First-principles data

1. MnP2O7 in P-1: r2SCAN+U m_h* (8° from c) 2.6 mₑ, effective mass of holes at an angle of 26° to [110] 7.7 mₑ, effective mass of holes at an angle of 30° to [1−10] 8.9 mₑ
2. Cu3ZnFe4O12 in Im-3, No. 204: r2SCAN+U net magnetic moment μ 0.00 μB/atom
3. TiNbSn4 in I4/mcm, No. 140: r2SCAN average Bader volume per Ti atom 12.6 Å^3, average Bader volume per Nb atom 17.5 Å^3, average Bader volume per Sn atom 26.4 Å^3
4. Cu2PdF8 in P21/c: r2SCAN+U distance to the convex hull 31 meV atom⁻¹, density ρ 4.69 g/cm³